Computed values

formula  symmetry  case  expt.  theory  remark  result
zincite (zinc monoxide)  -  platinum at the zinc position  -  DD-RSH-CAM  spin-orbit coupling matters here, and is left out; less sure for a partly filled d or f shell; the host's gap may be too wide  E(2+/3+) - E_VBM 0.43 eV; E_CBM - E(2+/3+) 3.51 eV; E(1+/2+) - E_VBM 1.63 eV; E_CBM - E(1+/2+) 2.31 eV; E(0/1+) - E_VBM 2.80 eV; E_CBM - E(0/1+) 1.14 eV
zinc-blende GeSi  -  interstitial iron  -  r2SCAN with HSE06 band edges  a lower state may be missing; less sure for a partly filled d or f shell  E(0/1+) - E_VBM 0.33 eV; E_CBM - E(0/1+) 0.76 eV
3C-carborundum  -  rhenium at the carbon position  -  HSE06  spin-orbit coupling matters here, and is left out; less sure for a partly filled d or f shell; a charge may not be stable  E(2+/3+) - E_VBM 0.22 eV; E_CBM - E(2+/3+) 2.01 eV
cubic SrTiO3  Pm-3m  Sb on Sr's site  -  HSE06  the host's gap is unsure  E(1+/3+) - E_VBM 1.43 eV; E_CBM - E(1+/3+) 1.90 eV
HfZrO4 (hafnium zirconate)  Pc, #7  carbon at the oxygen position neighboring a missing oxygen atom, ordered alloy, lowest-energy configuration for each charge state  -  DD-r2SCAN  its two charges lie on unlike sites or axes; not checked against measurements  E(0/2+) - E_VBM 3.29 eV; pressure coefficient of the (+2/0) charge transition level with respect to the valence band edge 2 meV/GPa; pressure coefficient of the energy separation from the (+2/0) level up to the CBM 11 meV/GPa
Si2CN4  Aea2  interstitial Cl  -  HSE06  a lower state may be missing; the host's gap may be too narrow; this method missed its lab check  E(0/1+) - E_VBM 1.21 eV; E_CBM - E(0/1+) 4.60 eV; E(1-/0) - E_VBM 1.78 eV; E_CBM - E(1-/0) 4.03 eV
additional Rh atom in F-doped silica glass (SiOF) with 7% F  -  ground-state site in each structural model, averaged over models  -  HSE06 on r2SCAN geometries  not checked against measurements; the glass is a bond-switching model  E(1+/2+) - E_VBM 1.39 eV; E(0/1+) - E_VBM 4.79 eV; E(1-/0) - E_VBM 5.69 eV
Se-site B in free-standing 2H-MoSe2 single layer  -  -  -  rev-vdW-DF2  such values missed their lab check  E(0/1+) - E_VBM -0.19 eV; E_CBM - E(0/1+) 1.68 eV; absolute (+1/0) transition level (vacuum level = 0) -5.72 eV; E(1-/0) - E_VBM 0.57 eV; E_CBM - E(1-/0) 0.92 eV; absolute (0/-1) transition level (vacuum level = 0) -4.96 eV
Zr on W's site beside an adatom of H in free-standing monolayer 2H-WSe2  -  -  -  dielectric-dependent range-separated hybrid r2SCAN  depends on the cell's size; the same atoms are lower as another defect; a charge is only barely stable; such values missed their lab check  E(0/1+) - E_VBM 0.07 eV; E_CBM - E(0/1+) 2.50 eV; absolute (+1/0) transition level (vacuum level = 0) -5.69 eV
cubic yttrium(III) oxide  Ia-3, #206  copper at the yttrium position, Wyckoff 8a site, 6-fold coordinated by O, mean neighbour distance 2.28 Å  -  HSE06  less sure for a partly filled d or f shell; a charge may not be stable; the carriers may be the host's own; the host's gap may be too narrow; this method missed its lab check  E(1+/2+) - E_VBM 0.45 eV; E_CBM - E(1+/2+) 5.20 eV
In on Sn's site in free-standing monolayer SnO  -  -  -  dielectric-dependent range-separated hybrid r2SCAN  the defect holds the carrier little better than the perfect sheet does; an unsure charge correction; such values missed their lab check  E(2-/1-) - E_VBM 5.19 eV; E_CBM - E(2-/1-) 0.43 eV; absolute (-1/-2) transition level (vacuum level = 0) -1.87 eV
interstitially incorporated Cu in amorphous Y2O3  -  ground-state site in each structural model, averaged over models  -  HSE06 on r2SCAN geometries  not checked against measurements; a learned potential made the glass; charge or spin leaves the guest in some cells  E(1-/1+) - E_VBM 4.13 eV
adsorbed Cl atom on suspended monolayer SnSe with the puckered, black-phosphorus-like structure  -  -  -  dielectric-dependent range-separated hybrid r2SCAN  such values missed their lab check  E(1-/1+) - E_VBM 0.70 eV; E_CBM - E(1-/1+) 1.49 eV; absolute (+1/-1) transition level (vacuum level = 0) -4.38 eV
C (carbon)  Fd-3m, #227  substitutional tungsten atom  -  HSE06  not converged with the cell's size; spin-orbit coupling matters here, and is left out; less sure for a partly filled d or f shell; the host's gap may be too narrow  E(1-/0) - E_VBM 4.24 eV; E_CBM - E(1-/0) 1.06 eV
cobalt adatom on a free-standing trigonal-prismatic (2H) MoTe2 monolayer  -  -  -  rev-vdW-DF2  the same atoms are lower as another defect; such values missed their lab check  E(0/1+) - E_VBM 0.10 eV; E_CBM - E(0/1+) 1.01 eV; absolute (+1/0) transition level (vacuum level = 0) -4.98 eV; E(1-/0) - E_VBM 0.88 eV; E_CBM - E(1-/0) 0.22 eV; absolute (0/-1) transition level (vacuum level = 0) -4.20 eV
wurtzite GaN  P63mc  P on N's site, net spin 1 μB at charge +1 and 0 μB at charge 0  -  r²SCAN  one charge would lose its carrier to a band; depends on the cell's size; this method missed its lab check  E(0/1+) - E_VBM -0.08 eV; E_CBM - E(0/1+) 2.44 eV
w-aluminium nitride  -  boron at the aluminum position neighboring a missing nitrogen atom, ground-state structure at each charge state q  -  HSE06  not checked against measurements  E(1-/0) - E_VBM 4.76 eV; pressure coefficient of the (0/-1) charge transition level with respect to the valence band edge 36 meV/GPa; pressure coefficient of the energy separation from the (0/-1) level up to the CBM 8 meV/GPa
α-germanium(II) telluride  -  interstitial copper  -  HSE06 + a hydrogenic model with r2SCAN's band mass  a lower state may be missing; spin-orbit coupling matters here, and is left out; less sure for a partly filled d or f shell; this method missed its lab check  E(0/1+) - E_VBM 0.73 eV; E_CBM - E(0/1+) 0.00 eV
one Ga interstitial in carbon-doped oxide (SiCOH) with one in four bridges being CH2  -  ground-state site in each structural model, averaged over models  -  PBEsol on r2SCAN geometries  not checked against measurements; the glass is a bond-switching model  E(0/1+) - E_VBM 3.57 eV
low quartz (silicon(IV) oxide)  -  oxygen interstitial, net spin moment: 1 μB for charge -1, 0 μB for charge -2, metastable defect configuration for charge -2  -  r²SCAN  this method missed its lab check  E(2-/1-) - E_VBM 3.95 eV; E_CBM - E(2-/1-) 2.66 eV
diamond-cubic germanium  Fd-3m, #227  substitutional platinum atom, net magnetization 1 μB (q = +1), 0 μB (q = 0)  Ge (Fd-3m): defect level below the conduction band = 0.17 eV (single crystal, for Pt, electron trap in n-type, reported donor assignment questioned, DLTS), defect level below the conduction band = 0.21 eV (for Pt, electron trap, donor assignment questioned, DLTS)  r²SCAN  the spin is unsure; this method missed its lab check  E(0/1+) - E_VBM 0.00 eV; E_CBM - E(0/1+) 0.44 eV
tetragonal barium titanium oxide  P4mm, #99  interstitial silicon  -  HSE06 + a hydrogenic model with r2SCAN's band mass  the perfect host is probably unstable at 0 K; a lower state may be missing; the host's gap is unsure; this method missed its lab check  E(3+/4+) - E_VBM 3.35 eV; E_CBM - E(3+/4+) 0.02 eV; E(2+/3+) - E_VBM 3.37 eV; E_CBM - E(2+/3+) 0.00 eV; E(1+/2+) - E_VBM 3.37 eV; E_CBM - E(1+/2+) 0.00 eV
yttrium aluminum garnet (Y3Al5O12)  -  interstitial molybdenum  -  G0W0 from r2SCAN + r2SCAN relaxation energies  a lower state may be missing; less sure for a partly filled d or f shell; an unsure finite-size correction; the carriers may be the host's own; a charge may not be stable; the host's gap may be too narrow; not converged with the cell's size; not checked against measurements  E(5+/6+) - E_VBM 0.88 eV
CuAu-ordered GaAlAs2  -  tantalum at the aluminum position, ordered phase of the alloy  -  DD-RSH-CAM  spin-orbit coupling matters here, and is left out; less sure for a partly filled d or f shell  E(1+/2+) - E_VBM 0.32 eV; E_CBM - E(1+/2+) 1.71 eV; E(0/1+) - E_VBM 0.83 eV; E_CBM - E(0/1+) 1.20 eV
extra Se atom at an interstitial site inside free-standing monolayer InSe  -  -  -  dielectric-dependent range-separated hybrid r2SCAN  such values missed their lab check  E(0/1+) - E_VBM 0.43 eV; E_CBM - E(0/1+) 2.75 eV; absolute (+1/0) transition level (vacuum level = 0) -6.52 eV
diamond cubic elemental silicon  Fd-3m, #227  substitutional carbon atom neighboring a monovacancy, net magnetization 1 μB (q = +1), 0 μB (q = 0)  -  DD-r2SCAN  the spin is unsure; may be a broken-symmetry spin state  E(0/1+) - E_VBM 0.19 eV; E_CBM - E(0/1+) 0.96 eV
zinc-blende BP  F-43m  Fe on B's site  -  G0W0 from r2SCAN + r2SCAN relaxation energies  less sure for a partly filled d or f shell; not converged with the cell's size; not checked against measurements  E(0/1+) - E_VBM 0.91 eV; E(1-/0) - E_VBM 1.95 eV
YAl3N4  Cm, #8  arsenic at the aluminum position, atomically ordered alloy, substitution at the 2a Wyckoff site, 4 neighbouring N atoms, average site–N distance 1.96 Å  -  HSE06  the host's gap may be too narrow  E(0/2+) - E_VBM 1.94 eV; E_CBM - E(0/2+) 1.80 eV; E(2-/0) - E_VBM 2.93 eV; E_CBM - E(2-/0) 0.81 eV
sphalerite zinc monoselenide  -  phosphorus at the zinc position  ZnSe (F-43m): defect level above the valence band = 90 meV (for P, shallow acceptor, approximate), defect level above the valence band = 700 meV, or 0.7 eV (for P, acceptor)  HSE06  the host's gap may be too narrow  E(0/1+) - E_VBM 1.54 eV; E_CBM - E(0/1+) 0.88 eV; E(1-/0) - E_VBM 2.07 eV; E_CBM - E(1-/0) 0.36 eV
beta-Si3N4  P63/m  interstitial Pt, net spin 0 μB at charge +2 and 1 μB at charge +1  -  DD-r2SCAN  the spin is unsure  E(1+/2+) - E_VBM 1.28 eV; E_CBM - E(1+/2+) 5.67 eV
vacancy–substitutional complex V_S–Co_Mo in a freestanding 2H-MoS2 sheet  -  -  -  r2SCAN+rVV10 + SOC  such values missed their lab check  E(2-/1-) - E_VBM 2.11 eV; E_CBM - E(2-/1-) -0.38 eV; absolute (-1/-2) transition level (vacuum level = 0) -4.01 eV
ZrO2 (zirconium oxide)  P42/nmc, #137  antimony at the zirconium position  -  r2SCAN with HSE06 band edges  the host's gap may be too narrow; this method missed its lab check  E(1-/1+) - E_VBM 3.58 eV; E_CBM - E(1-/1+) 2.13 eV